Calculated properties

Crystal & Space group & Case & Functional & Remark & Result \\
\hline
Ge₃TeSSe₄ & P3m1, no. 156 & - & rev-vdW-DF2 & - & reflectance at 589 nm 41.00 %; refractive index at 589 nm 2.950; extinction coefficient at 589 nm 2.097; refractive index at 193 nm 1.059; extinction coefficient at 193 nm 2.490 \\
C₂H₂N₆O₄ & P2₁/c, no. 14 & - & DFT (LDA) & doubtful & electron effective mass 7.82 electron masses \\
LaAlSe3 & R-3c & - & DFT-PBEsol & doubtful: the cell is unstable against strain in DFT & elastic constant C11 93.36 GPa; elastic constant C12 87.49 GPa; elastic constant C13 51.12 GPa; elastic constant C33 91.32 GPa; elastic constant C44 4.69 GPa \\
K₂HfTaO₆ & P4/mmm, no. 123 & ordered P4/mmm structure with 67% unlike-atom pairs & PET-OMAD-S (machine-learned potential) & - & energy relative to the Fm-3m order 7.918 meV/atom \\
ScNi₂TaO₆ & R3, no. 146 & - & MGGAC & - & largest spin moment on one atom 1.655 μB \\
Ti₈Si₂C₃N & Cm, no. 8 & strained +1.5% in shear between [001] and [010] & HSEsol & - & density of states within about 0.4 eV of the Fermi level 0.312 states/eV per atom; energy relative to the unstrained cell 1.441 meV/atom; shear stress 2.544 GPa \\
CdBeZn2S4 & I-42m & - & HLE16 & - & onset of strong absorption (10 per μm) 4.626 eV; reflectance at 589 nm 14.31 %; refractive index at 589 nm 2.217; extinction coefficient at 589 nm 0.000; refractive index at 193 nm 2.609; extinction coefficient at 193 nm 1.404 \\
Nb₂TaVGe₄Sb₄ & I4mm, no. 107 & - & DFT-r2SCAN & - & volume 18.7 Å³ per atom \\
TiNiGe & P6̄2m, no. 189 & biaxially strained by +1.6% in the (101̄0) plane, cell otherwise fixed & PET-MAD-S 1.6 (machine-learned potential) & - & energy relative to the unstrained cell 7.512 meV/atom; mean in-plane stress, positive in tension 5.267 GPa \\
Co₄Pd₅PtNi₂ & P1, no. 1 & ordered P1 structure with 25% unlike-atom pairs & DFT-HSE06 & doubtful: the cells may be in different spin or electronic states, so their differences needn't come from the stated change & density of states within about 0.4 eV of the Fermi level 0.291 states/eV per atom; spin polarisation near the Fermi level -22.60 %; largest spin moment on one atom 2.265 μB \\
NiAs-type IrSn & - & - & LAK & - & formation energy -0.21 eV per atom \\
HoY₂O₄I & P4/mmm, no. 123 & at the lattice parameters of HoBi₂O₄I & DFT-HSE06 & - & calculated band gap 2.86 eV \\